Relaxed structures from a DFT study of Mg on Si's site at the perfect 60° dislocation in Si (Fd-3m)

They can include metastable forms and reference structures, such as a clean host or a free molecule. Learned potentials proposed many of the starting structures, and made any amorphous part.

The defect in the dipole's cell (MgSi575, charge -2), relaxed in r2SCAN:
576
Lattice="18.2425 -18.9558 -1.0481 21.6862 18.9558 0.6063 0 0 15.3992" pbc="T T T"
Si 17.625 -2.762 -0.059
Si 23.837 -0.417 -0.135
Si 25.969 0.441 -0.09
Si 19.828 -16.199 -0.01
Si 15.414 -15.432 0
Si 22.106 -15.39 0.01
Si 20.044 -6.725 0.049
Si 15.473 -3.598 0.003
Si 22.104 -3.566 -0.024
Si 24.314 -2.757 -0.004
Si 15.63 -13.088 0.106
Si 22.279 -13.028 0.062
Si 17.84 -12.255 0.069
Si 24.549 -12.265 0.109
Si 17.885 -9.895 0.093
Si 24.594 -9.876 0.108
Si 20.097 -9.087 0.075
Si 13.492 -6.836 0.134
Si 26.843 -6.662 0.132
Si 15.635 -5.952 0.079
Si 22.255 -5.931 0.054
Si 29.099 -3.266 0.134
Si 11.284 -3.176 0.138
Si 13.533 -9.157 0.159
Si 26.846 -9.079 0.172
Si 29.081 -5.753 0.208
Si 11.333 -9.89 0.322
Si 31.52 -2.611 0.342
Si 10.882 -0.926 0.325
Si 9.115 -6.141 0.468
Si 38.795 -0.435 0.498
Si 32.272 -0.297 0.463
Si 34.527 0.404 0.513
Si 6.899 -6.784 0.588
Si 9.127 -3.853 0.579
Si 34.84 2.753 0.626
Si 4.962 -2.731 0.747
Si 30.727 3.827 0.837
Si 33.015 6.757 0.855
Si 5.415 -0.397 0.96
Si 7.691 0.322 1.03
Si 1.133 0.419 0.961
Si 30.8 6.114 0.973
Si 8.399 2.627 1.131
Si 28.589 9.862 1.118
Si 28.613 3.078 1.321
Si 10.845 3.293 1.346
Si 10.845 5.745 1.301
Si 26.459 6.77 1.3
Si 13.085 9.057 1.324
Si 26.4 9.101 1.288
Si 24.284 13.074 1.341
Si 29.083 0.819 1.368
Si 17.684 5.908 1.445
Si 24.301 5.928 1.415
Si 13.097 6.632 1.369
Si 19.896 6.705 1.444
Si 19.835 9.068 1.407
Si 15.339 9.857 1.381
Si 22.044 9.877 1.38
Si 22.08 12.237 1.393
Si 15.379 12.251 1.374
Si 17.649 13.014 1.412
Si 24.43 15.427 1.41
Si 15.636 2.724 1.505
Si 17.849 3.544 1.529
Si 17.817 15.38 1.455
Si 20.094 16.184 1.467
Si 22.292 2.738 1.589
Si 24.427 3.577 1.556
Si 13.975 -0.457 1.675
Si 20.537 -0.419 1.749
Si 16.117 0.386 1.672
Si 22.712 0.397 1.77
Si 16.49 -16.24 1.91
Si 18.737 -15.397 1.911
Si 18.752 -3.571 1.884
Si 14.37 -2.809 1.923
Si 20.937 -2.767 1.879
Si 27.164 -0.314 1.882
Si 18.932 -13.041 1.983
Si 14.582 -12.267 2.046
Si 21.169 -12.234 1.986
Si 21.219 -9.869 2
Si 16.794 -9.1 2.025
Si 23.456 -9.081 2.022
Si 16.733 -6.746 2.005
Si 23.418 -6.704 1.991
Si 18.917 -5.93 1.966
Si 25.652 -5.894 2.031
Si 12.354 -3.904 2.04
Si 25.546 -3.512 1.952
Si 27.783 -2.622 2.021
Si 14.611 -9.929 2.079
Si 27.976 -9.923 2.116
Si 30.223 -6.629 2.141
Si 12.428 -6.187 2.112
Si 32.507 -5.881 2.243
Si 10.232 -9.163 2.287
Si 32.638 -3.492 2.268
Si 34.978 -2.764 2.339
Si 31.238 0.682 2.341
Si 10.221 -6.861 2.353
Si 35.524 -0.439 2.429
Si 37.776 0.375 2.443
Si 5.85 -5.953 2.536
Si 8.107 -2.942 2.54
Si 5.915 -3.622 2.637
Si 33.96 3.61 2.631
Si 31.758 2.939 2.689
Si 34.062 5.94 2.747
Si 10.835 -0.891 2.772
Si 2.178 -0.392 2.888
Si 4.457 0.423 2.927
Si 8.554 -0.658 2.95
Si 4.952 2.754 2.984
Si 29.713 6.826 2.95
Si 29.692 9.131 3.015
Si 7.296 3.476 3.056
Si 7.423 5.863 3.091
Si 27.557 6.016 3.222
Si 9.71 6.601 3.201
Si 11.962 9.898 3.232
Si 25.31 9.927 3.207
Si 25.332 12.259 3.246
Si 12.158 2.627 3.329
Si 14.292 5.873 3.317
Si 23.197 6.73 3.335
Si 16.48 9.064 3.316
Si 23.134 9.083 3.3
Si 18.717 9.852 3.332
Si 18.759 12.22 3.335
Si 20.995 13.026 3.329
Si 14.412 3.492 3.399
Si 27.654 3.684 3.355
Si 21.014 5.914 3.38
Si 16.527 6.685 3.358
Si 21.166 15.386 3.383
Si 23.403 16.229 3.362
Si 12.686 0.305 3.502
Si 18.993 2.746 3.492
Si 25.556 2.794 3.482
Si 21.17 3.555 3.49
Si 17.224 -0.424 3.643
Si 19.387 0.399 3.646
Si 23.901 -0.402 3.729
Si 19.814 -16.193 3.832
Si 15.483 -3.601 3.85
Si 22.108 -3.559 3.824
Si 17.632 -2.767 3.8
Si 24.324 -2.748 3.849
Si 26.053 0.482 3.77
Si 15.49 -15.439 3.87
Si 22.094 -15.381 3.854
Si 15.644 -13.084 3.949
Si 22.276 -13.021 3.911
Si 17.851 -12.252 3.92
Si 17.892 -9.892 3.943
Si 20.103 -9.083 3.924
Si 20.048 -6.72 3.896
Si 15.637 -5.956 3.935
Si 22.261 -5.924 3.901
Si 11.21 -2.994 3.85
Si 24.547 -12.259 3.956
Si 24.595 -9.87 3.957
Si 13.545 -9.181 4.038
Si 26.85 -9.076 4.021
Si 13.508 -6.87 4.039
Si 26.842 -6.654 3.979
Si 29.092 -5.771 4.043
Si 29.087 -3.321 3.992
Si 11.339 -9.903 4.177
Si 31.517 -2.657 4.19
Si 32.128 -0.335 4.247
Si 9.127 -6.087 4.306
Si 34.45 0.393 4.333
Si 6.91 -6.743 4.43
Si 9.121 -3.788 4.404
Si 38.812 -0.438 4.357
Si 34.956 2.723 4.513
Si 4.985 -2.73 4.609
Si 30.81 3.786 4.695
Si 33.025 6.743 4.71
Si 5.513 -0.407 4.849
Si 1.123 0.426 4.807
Si 30.811 6.084 4.83
Si 7.859 0.301 4.967
Si 8.428 2.634 4.99
Si 28.596 9.902 4.962
Si 26.434 6.856 5.108
Si 26.394 9.169 5.113
Si 10.856 3.3 5.203
Si 10.85 5.748 5.155
Si 13.101 6.632 5.221
Si 13.088 9.053 5.175
Si 15.34 9.855 5.231
Si 22.047 9.878 5.235
Si 15.382 12.246 5.223
Si 22.082 12.239 5.247
Si 24.291 13.067 5.198
Si 28.742 2.971 5.3
Si 17.685 5.906 5.302
Si 24.305 5.947 5.259
Si 19.899 6.703 5.304
Si 19.836 9.068 5.262
Si 17.651 13.009 5.262
Si 17.823 15.372 5.306
Si 24.445 15.425 5.271
Si 20.094 16.184 5.317
Si 15.63 2.728 5.368
Si 22.316 2.754 5.425
Si 17.853 3.54 5.406
Si 24.459 3.595 5.392
Si 13.845 -0.497 5.5
Si 16.015 0.379 5.512
Si 20.549 -0.413 5.586
Si 22.71 0.409 5.596
Si 18.761 -3.569 5.738
Si 20.945 -2.76 5.729
Si 27.25 -0.325 5.73
Si 16.527 -16.243 5.787
Si 18.761 -15.399 5.779
Si 18.937 -13.041 5.839
Si 21.173 -12.233 5.84
Si 23.418 -6.701 5.841
Si 18.93 -5.927 5.818
Si 12.284 -3.729 5.805
Si 25.544 -3.509 5.808
Si 14.374 -2.806 5.761
Si 14.611 -12.277 5.901
Si 14.636 -9.949 5.938
Si 21.221 -9.867 5.852
Si 16.806 -9.094 5.876
Si 23.459 -9.08 5.874
Si 16.746 -6.739 5.856
Si 12.384 -6.055 5.928
Si 25.654 -5.891 5.884
Si 27.793 -2.645 5.873
Si 27.976 -9.917 5.967
Si 30.227 -6.622 5.996
Si 10.243 -9.133 6.124
Si 32.512 -5.885 6.095
Si 32.641 -3.499 6.123
Si 10.216 -6.83 6.192
Si 34.978 -2.769 6.186
Si 31.394 0.641 6.229
Si 35.495 -0.44 6.25
Si 37.765 0.378 6.282
Si 5.866 -5.933 6.39
Si 8.168 -2.936 6.413
Si 29.112 0.882 6.402
Si 5.958 -3.603 6.5
Si 31.864 2.932 6.529
Si 34.044 3.619 6.482
Si 34.092 5.948 6.598
Si 2.156 -0.389 6.721
Si 4.415 0.434 6.739
Si 4.944 2.76 6.824
Si 29.723 6.866 6.78
Si 8.756 -0.711 6.908
Si 7.291 3.491 6.895
Si 7.421 5.874 6.936
Si 29.703 9.166 6.852
Si 27.521 6.188 7.033
Si 9.709 6.608 7.05
Si 27.598 3.908 7.087
Si 11.962 9.902 7.08
Si 25.327 9.921 7.075
Si 25.349 12.259 7.105
Si 12.154 2.597 7.187
Si 14.287 5.866 7.17
Si 21.037 5.914 7.237
Si 16.522 6.684 7.21
Si 23.221 6.732 7.194
Si 16.476 9.063 7.168
Si 23.146 9.087 7.155
Si 18.713 9.853 7.184
Si 18.755 12.22 7.188
Si 20.99 13.027 7.18
Si 21.158 15.385 7.233
Si 23.389 16.232 7.206
Si 25.599 2.803 7.311
Si 14.398 3.482 7.253
Si 12.751 0.282 7.429
Si 19.052 2.755 7.358
Si 21.256 3.559 7.369
Si 17.229 -0.411 7.463
Si 19.41 0.404 7.485
Si 17.629 -2.755 7.643
Si 23.842 -0.397 7.555
Si 25.982 0.449 7.564
Si 19.828 -16.199 7.698
Si 15.501 -15.44 7.741
Si 22.106 -15.389 7.714
Si 20.051 -6.717 7.75
Si 15.477 -3.59 7.704
Si 22.112 -3.554 7.675
Si 24.323 -2.736 7.699
Si 15.65 -13.088 7.814
Si 22.281 -13.025 7.764
Si 24.551 -12.261 7.81
Si 17.854 -12.249 7.775
Si 17.894 -9.89 7.796
Si 24.598 -9.869 7.81
Si 20.105 -9.08 7.777
Si 13.5 -6.824 7.833
Si 26.845 -6.647 7.831
Si 15.643 -5.943 7.779
Si 22.263 -5.919 7.753
Si 29.101 -3.309 7.85
Si 11.288 -3.168 7.837
Si 13.549 -9.143 7.856
Si 26.852 -9.072 7.873
Si 29.096 -5.762 7.898
Si 11.349 -9.868 8.017
Si 31.539 -2.647 8.046
Si 10.881 -0.919 8.025
Si 32.249 -0.344 8.144
Si 9.121 -6.126 8.168
Si 38.798 -0.434 8.212
Si 34.521 0.383 8.207
Si 6.901 -6.751 8.284
Si 9.13 -3.841 8.279
Si 4.961 -2.73 8.446
Si 34.969 2.72 8.386
Si 30.857 3.854 8.455
Si 33.044 6.781 8.543
Si 5.414 -0.397 8.659
Si 7.69 0.322 8.729
Si 1.133 0.42 8.668
Si 30.831 6.142 8.658
Si 29.069 0.939 8.85
Si 8.393 2.627 8.828
Si 28.595 9.903 8.808
Si 28.715 3.205 8.959
Si 10.838 3.293 9.044
Si 10.843 5.744 9
Si 26.464 6.839 9.014
Si 13.085 9.057 9.025
Si 26.406 9.156 8.997
Si 24.286 13.073 9.043
Si 17.688 5.911 9.148
Si 24.334 5.942 9.123
Si 13.095 6.632 9.069
Si 19.901 6.708 9.149
Si 19.836 9.07 9.109
Si 15.338 9.856 9.084
Si 22.046 9.88 9.083
Si 15.381 12.248 9.081
Si 22.08 12.239 9.095
Si 17.649 13.013 9.116
Si 24.43 15.427 9.111
Si 15.638 2.727 9.21
Si 17.851 3.547 9.239
Si 17.817 15.377 9.163
Si 20.093 16.186 9.171
Si 22.448 2.769 9.324
Si 24.643 3.607 9.304
Si 13.976 -0.451 9.378
Si 16.117 0.391 9.377
Si 20.57 -0.397 9.455
Si 27.226 -0.277 9.502
Si 22.759 0.416 9.481
Si 18.758 -15.396 9.636
Si 18.761 -3.557 9.583
Si 14.375 -2.8 9.624
Si 20.948 -2.749 9.578
Si 16.522 -16.246 9.657
Si 18.939 -13.038 9.691
Si 14.589 -12.262 9.745
Si 21.175 -12.229 9.69
Si 21.225 -9.862 9.702
Si 16.798 -9.094 9.726
Si 23.462 -9.071 9.724
Si 16.739 -6.739 9.706
Si 23.426 -6.691 9.69
Si 18.924 -5.919 9.666
Si 25.661 -5.876 9.734
Si 12.36 -3.891 9.741
Si 25.557 -3.487 9.654
Si 27.799 -2.602 9.714
Si 14.613 -9.924 9.78
Si 27.975 -9.922 9.817
Si 12.439 -6.171 9.811
Si 30.223 -6.622 9.851
Si 10.253 -9.127 9.979
Si 32.507 -5.882 9.953
Si 32.627 -3.496 9.99
Si 34.969 -2.768 10.046
Si 31.19 0.707 9.953
Si 10.233 -6.832 10.053
Si 35.498 -0.441 10.141
Si 5.851 -5.946 10.241
Si 8.107 -2.939 10.241
Si 37.762 0.375 10.152
Si 5.915 -3.618 10.339
Si 31.778 2.943 10.329
Si 33.983 3.619 10.322
Si 34.067 5.946 10.438
Si 10.834 -0.889 10.472
Si 2.18 -0.394 10.591
Si 4.459 0.421 10.63
Si 29.748 6.923 10.619
Si 8.553 -0.656 10.651
Si 4.954 2.753 10.686
Si 29.712 9.208 10.704
Si 7.296 3.476 10.756
Si 7.424 5.863 10.791
Si 27.604 6.124 10.922
Si 9.71 6.601 10.901
Si 11.96 9.901 10.931
Si 25.313 9.935 10.926
Si 12.151 2.627 11.026
Si 14.289 5.874 11.016
Si 23.211 6.729 11.039
Si 16.478 9.066 11.018
Si 23.139 9.083 11
Si 18.715 9.854 11.033
Si 18.759 12.22 11.039
Si 25.333 12.265 10.955
Si 20.994 13.027 11.031
Si 14.403 3.492 11.095
Si 28.087 3.855 11.092
Si 21.027 5.915 11.08
Si 16.524 6.687 11.058
Si 21.166 15.386 11.085
Si 23.403 16.228 11.065
Si 12.684 0.306 11.203
Si 19.026 2.748 11.181
Si 21.218 3.558 11.178
Si 17.231 -0.422 11.342
Si 19.4 0.401 11.346
Si 25.902 2.877 11.279
Si 23.983 -0.352 11.43
Si 19.829 -16.196 11.547
Si 15.483 -3.604 11.549
Si 22.124 -3.531 11.52
Si 17.633 -2.767 11.499
Si 24.344 -2.716 11.549
Si 26.175 0.53 11.452
Si 15.454 -15.435 11.587
Si 22.105 -15.382 11.562
Si 22.28 -13.021 11.613
Si 17.847 -12.25 11.622
Si 17.892 -9.888 11.644
Si 20.105 -9.075 11.624
Si 20.057 -6.708 11.595
Si 15.632 -5.962 11.636
Si 22.272 -5.905 11.601
Si 11.209 -2.991 11.552
Si 15.635 -13.082 11.653
Si 24.549 -12.258 11.656
Si 24.596 -9.869 11.657
Si 13.526 -9.198 11.736
Si 26.85 -9.075 11.721
Si 13.5 -6.881 11.738
Si 26.839 -6.653 11.682
Si 29.075 -3.312 11.694
Si 29.084 -5.763 11.751
Si 11.312 -9.924 11.871
Si 31.488 -2.632 11.896
Si 32.039 -0.291 11.928
Si 9.128 -6.085 12.009
Si 34.387 0.409 12.023
Si 6.911 -6.739 12.136
Si 9.12 -3.786 12.106
Si 38.806 -0.441 12.058
Si 30.475 3.794 12.105
Si 34.898 2.734 12.232
Si 4.987 -2.733 12.314
Si 32.993 6.713 12.395
Si 1.12 0.426 12.508
Si 30.757 6.075 12.502
Si 5.517 -0.409 12.551
Si 7.862 0.3 12.668
Si 8.43 2.633 12.69
Si 28.599 9.908 12.668
Si 26.457 6.842 12.841
Si 26.403 9.159 12.827
Si 10.855 3.299 12.902
Si 10.849 5.748 12.855
Si 13.098 6.634 12.919
Si 13.085 9.057 12.876
Si 15.337 9.856 12.934
Si 22.046 9.877 12.932
Si 15.378 12.248 12.933
Si 22.083 12.238 12.946
Si 24.291 13.069 12.905
Si 17.682 5.904 12.996
Si 24.323 5.943 12.959
Si 19.896 6.703 12.997
Si 19.835 9.067 12.959
Si 17.648 13.009 12.965
Si 17.817 15.372 13.01
Si 24.446 15.425 12.974
Si 20.091 16.182 13.018
Si 15.625 2.724 13.053
Si 22.374 2.758 13.098
Si 17.846 3.537 13.081
Si 24.541 3.592 13.087
Si 13.842 -0.502 13.197
Si 16.012 0.375 13.207
Si 20.574 -0.408 13.279
Si 22.745 0.414 13.292
Mg 28.763 2.037 13.305
Si 18.764 -3.568 13.436
Si 20.95 -2.758 13.428
Si 16.505 -16.241 13.488
Si 18.748 -15.4 13.478
Si 18.931 -13.043 13.537
Si 21.168 -12.237 13.539
Si 23.412 -6.711 13.541
Si 18.928 -5.928 13.516
Si 12.28 -3.739 13.505
Si 25.526 -3.535 13.498
Si 14.37 -2.814 13.461
Si 27.256 -0.326 13.482
Si 14.58 -12.289 13.596
Si 14.617 -9.96 13.637
Si 21.216 -9.872 13.551
Si 16.793 -9.101 13.574
Si 23.452 -9.087 13.573
Si 16.742 -6.744 13.555
Si 12.376 -6.067 13.628
Si 25.643 -5.911 13.589
Si 27.76 -2.656 13.566
Si 27.976 -9.918 13.667
Si 30.216 -6.615 13.708
Si 10.227 -9.157 13.826
Si 32.5 -5.869 13.796
Si 32.626 -3.475 13.826
Si 10.208 -6.849 13.891
Si 34.968 -2.757 13.884
Si 35.463 -0.425 13.937
Si 31.325 0.666 13.948
Si 37.745 0.379 13.973
Si 5.867 -5.942 14.098
Si 8.167 -2.939 14.116
Si 31.511 2.991 14.136
Si 33.805 3.628 14.114
Si 5.959 -3.61 14.205
Si 34.047 5.939 14.295
Si 2.159 -0.39 14.417
Si 4.418 0.434 14.438
Si 4.954 2.758 14.526
Si 29.692 6.82 14.484
Si 8.756 -0.715 14.61
Si 7.298 3.49 14.596
Si 7.423 5.873 14.636
Si 29.689 9.129 14.551
Si 29.337 -0.228 14.659
Si 27.525 6.041 14.735
Si 9.711 6.608 14.75
Si 27.582 3.734 14.782
Si 23.143 9.084 14.849
Si 11.96 9.908 14.78
Si 25.328 9.911 14.781
Si 25.35 12.252 14.809
Si 12.155 2.594 14.884
Si 14.4 3.481 14.947
Si 14.286 5.865 14.867
Si 21.028 5.912 14.927
Si 16.521 6.681 14.906
Si 23.212 6.73 14.885
Si 16.476 9.06 14.866
Si 18.712 9.851 14.881
Si 18.756 12.217 14.887
Si 20.99 13.024 14.878
Si 21.159 15.382 14.93
Si 23.389 16.232 14.905
Si 19.027 2.748 15.023
Si 21.22 3.553 15.015
Si 12.749 0.277 15.127
Si 25.537 2.786 15.069
Si 17.226 -0.418 15.154
Si 19.406 0.398 15.171
